bare TiN(100), reaction Y(MeCp)3 → C18H20Y* + H* (by C-H scission, on the surface's metal atoms; Y(MeCp)3 = tris(methylcyclopentadienyl)yttrium) at a full inhibitor layer of aniline (bound by aniline → C6H6N* + ½ H2; 4.5 per nm²), 1.78 nm² cell; r²SCAN+rVV10 (remark: not checked against measurements; a higher saddle may lie on the way; from a constrained structure, not a true saddle); transition-state energy (relative to the separated reactants) 2.71 eV; activation barrier (from the adsorbed state) 3.26 eV; shift of the transition-state energy by the inhibitor (inhibited less uninhibited surface, each at its best site) 2.77 eV
W (110), bare, bis(acetylacetonato)dioxomolybdenum adsorbed on a full inhibitor layer of butanethiol (bound by BuSH → C4H9S* + ½ H2; 6.1 per nm²), 1.48 nm² periodic slab, gas held at 10 Pa; transition-state theory on r²SCAN+rVV10 (remark: not checked against measurements; with estimated vibrations); log10 of the equilibrium fractional coverage by the intact molecule, ignoring reactions (250 °C) -8.8
OH-terminated amorphous SiO2 (4.1 OH nm⁻²), MoO2Cl2 adsorbed on a full inhibitor layer of octylphosphonic acid (bound by OctPO3H2 + OH* → PC8H18O3* + H2O; 4.1 per nm²), surface cell area 1.45 nm²; HSE06-D3(BJ)//r²SCAN+rVV10 (remark: not checked against measurements; one patch of a glass that a learned potential made; the slab has a lower form); molecular adsorption energy (negative if bound) -0.58 eV
OH-terminated amorphous HfO2 (6.7 OH nm⁻²), reaction [C6H5N]H* + Y(MeCp)3 → [C6H5N]Y(MeCp)2* + MeCpH (Y(MeCp)3 = tris(methylcyclopentadienyl)yttrium) at a full inhibitor layer of aniline (bound by aniline + OH* → C6H6N* + H2O; 4.2 per nm²), less one molecule per cell,, surface cell area 1.19 nm²; r²SCAN+rVV10 (remark: an unconfirmed saddle; one patch of a glass that a learned potential made); reacting H-C distance at the transition state 1.24 Å; reacting Y-N distance at the transition state 2.99 Å; reacting N-H distance at the transition state 1.64 Å; reacting Y-C distance at the transition state (shortest of 5) 2.79 Å; reacting Y-C distance at the transition state (longest of 5) 3.09 Å
Cu (110), bare, reaction [C6H6N]* + HfCl4 → Cl* + [C6H6N]HfCl3* at a full inhibitor layer of aniline (bound by aniline → C6H6N* + ½ H2; 3.7 per nm²), 1.08 nm² periodic slab, gas held at 10 Pa; transition-state theory on rev-vdW-DF2//r²SCAN+rVV10 (remark: not checked against measurements; the product can fall back, so it assumes a further step that takes 1 s; the top may be a constrained point on the way into the layer; with estimated vibrations); log10 of the net rate per site in s⁻¹, ignoring competing reactions (150 °C) -8.7; log10 of the net rate per site in s⁻¹, ignoring competing reactions (250 °C) -9.4; log10 of the net rate per site in s⁻¹, ignoring competing reactions (350 °C) -9.8
Si0.5Ge0.5(100)-(2×1) with the dangling bond of each dimer atom saturated by one Cl, reaction Cl* + PH2(tBu) → H* + PH(tBu)Cl (PH2(tBu) = (tert-butyl)phosphine), 1.22 nm² periodic slab, gas held at 10 Pa; transition-state theory on HSE06-D3(BJ)//r²SCAN+rVV10 (remark: r2SCAN+rVV10 missed its lab check on sticking probabilities; a lower path may exist; a lower, reacted state exists; one random arrangement of the alloy; with estimated vibrations); log10 of the net rate per site in s⁻¹, ignoring competing reactions (150 °C) -23.0; log10 of the net rate per site in s⁻¹, ignoring competing reactions (250 °C) -18.6; log10 of the net rate per site in s⁻¹, ignoring competing reactions (350 °C) -15.6; log10 of the net rate per site in s⁻¹, ignoring competing reactions (450 °C) -13.4
Ru (0001), bare, reaction CH3S* + H2O → MeSH + OH* at a full inhibitor layer of methanethiol (bound by MeSH → CH3S* + ½ H2; 6.3 per nm²), surface cell area 1.57 nm²; RPBE//r²SCAN+rVV10 (remark: r2SCAN+rVV10 missed its lab check on layers' densities and losses); reaction energy (from the separated reactants to the adsorbed products) 1.24 eV; reaction energy (from the separated reactants to the separated products) 1.00 eV; reaction energy (from the separated reactants to the separated products, with the surface annealed) 0.70 eV; desorption energy of the gaseous product -0.23 eV